Q: What does PBE0-1/3 give for Si-site Sn in orthorhombic Cu2CdSiSe4 [Pmn2_1] (substitution level 1/4)?
A: The theoretical largest energy gap near the Fermi level is 2.572 eV and the theoretical occupied-unoccupied gap is 2.572 eV.

Q: What does HSE06 hybrid DFT give for a trigonal titanium indium oxide Ti6In2O(10-10) slab [P-3m1] (film 15.2 angstroms in thickness)?
A: The theoretical band gap is 0.00 eV.

Task: estimate the GGA-PBEsol result for monoclinic ZnCd2In3P3Se3 [Cm] (remark: doubtful).
Answer: static relative permittivity 14.0

Task: estimate the GGA-PBEsol result for tetragonal CsRbBrI [P4/mmm].
Answer: ε∞ (isotropic average) 2.726 and directionally averaged long-wavelength refractive index 1.651

Task: estimate the r2SCAN meta-GGA result for a tetragonal zirconium titanium chromium nitride Zr2Ti2CrN5(110) slab [I4/mmm] (film 6.6 angstroms in thickness).
Answer: mean NN distance 2.106 angstrom, extent of the slab's atomic coordinates along the surface normal 4.597 angstrom and separation of the closest pair of atoms 1.976 angstrom

Task: estimate the TM result for a hexagonal Sc-Zr compound Sc3Zr(0001) slab [P6_3/mmc] (film 10.1 angstroms in thickness) (remark: doubtful: it includes the strain energy of another functional's geometry).
Answer: surface energy γ 1.60 J/m2

Q: What does HSEsol give for the (001) surface of V2Al3 [P4132] (11.6 Å film)?
A: The DOS near EF (about ±0.2 eV) is 0.411 states/eV per atom.

Q: What does r2SCAN+SOC give for Bi-site Sn in rhombohedral copper bismuth phosphide Cu4BiP10 [R3m] (substitution level 1/4) (remark: doubtful: it includes the strain energy of another functional's geometry)?
A: The substitution energy is -0.69 eV.

Q: What does MEAM (force field) give for tetragonal Cr-Fe compound Cr4Fe5 [I4/mmm] (remark: without LO-TO splitting)?
A: The top zone-centre optical mode is 284 1/cm.

Q: What does GGA-PBEsol give for tetragonal Mg-Ag-Ga compound Mg4Ag3Ga [P4/mmm]?
A: The DOS near EF (about ±0.4 eV) is 0.304 states/eV per atom.

Q: What does HSE06 hybrid DFT give for orthorhombic Pd-Al compound PdAl3 [Pnma]?
A: The DOS near EF (about ±0.4 eV) is 0.215 states/eV per atom.

Task: estimate the PET-OMat-S (machine-learned potential) result for orthorhombic La4SSe5 [Immm].
Answer: Hill-averaged shear modulus GH 21.86 GPa, E_VRH 57.32 GPa, polycrystalline Poisson's ratio ν (Hill average) 0.311, speed of sound (longitudinal, polycrystalline) 3.932 km/s, transverse elastic wave velocity in the polycrystal 2.059 km/s and ΘD (elastic) 216.8 K

Q: What does GGA-PBEsol give for a neutral missing Zn atom (site 2 of 3) in tetragonal barium gold zinc germanide Ba2Au3Zn4Ge [P-4m2] (30-atom simulation cell, with respect to the elemental phases)?
A: The E_f is 0.72 eV.

Q: What does HSE12 give for Al-site Ge (11-fold site) in monoclinic Cr-Pt-Al compound CrPt2Al4 [C2/m] (substitution level 1/24)?
A: The DOS near EF (about ±0.4 eV) is 0.135 states/eV per atom, the net magnetic moment of the simulation cell (spin only) is 0.060 Bohr magnetons and the largest local magnetic moment (spin contribution) is 3.631 Bohr magnetons.

Q: What does HISS give for orthorhombic Sr-Ca-Zn compound Sr5CaZn6 [Cmmm]?
A: The theoretical band gap is 0.00 eV.

Q: What does HISS give for hexagonal La-Au-In compound La6AuIn2 [P-62m]?
A: The average volume per atom is 33.2 Å^3/atom.

Q: What does HSE06+D3 give for a sheet of PtSe2Br2 [C2/m] (2 layers)?
A: The theoretical band gap is 1.29 eV.

Task: estimate the r2SCAN meta-GGA result for Ge-site In in monoclinic Ga2Ge2O7 [C2/m] (substitution level 1/6).
Answer: net magnetic moment of the simulation cell (spin only) 1 Bohr magnetons and largest local magnetic moment (spin contribution) 0.190 Bohr magnetons

Q: What does MACE-MPA-0 (machine-learned potential) give for a neutral missing Pd atom in orthorhombic Pd-Au-Ag compound Pd2Au5Ag [Pbam] (32-atom simulation cell, with respect to the elemental phases)?
A: The E_f is 0.90 eV.

Q: What does SG4 give for tetragonal Ru-Ir-Cu compound RuIrCu [P4/nmm] (remark: doubtful: it includes the strain energy of another functional's geometry)?
A: The formation enthalpy is 0.05 eV atom⁻¹.

Q: What does r2SCAN meta-GGA give for a neutral missing In atom (site 3 of 3) in tetragonal Au-In-Sn compound Au2In3Sn [P-4m2] (24-atom simulation cell, with respect to the elemental phases) (remark: doubtful)?
A: The E_f is 0.82 eV.

Q: What does HSE06+D3(BJ) give for monoclinic Al4TeSeS2 [Cm]?
A: The median of the energy distribution of optical transitions is 6.034 eV.

Q: What does r2SCAN meta-GGA give for a neutral Ag interstitial in tetragonal gold silver telluride AuAg5Te8 [I-4] (28-atom supercell)?
A: The maximum change in position of a host atom is 0.086 angstrom.

Task: estimate the r2SCAN+rVV10 result for Lu-site Ag in monoclinic Lu2Si2O7 [C2/m] (substitution level 1/6).
Answer: net magnetic moment of the simulation cell (spin only) 2 Bohr magnetons and largest local magnetic moment (spin contribution) 0.808 Bohr magnetons